| Compound | Symmetry | Functional | net magnetization [Bohr magnetons per atom] |
|---|---|---|---|
| K3FeF6 | #225 | r²SCAN+U | 0.00 |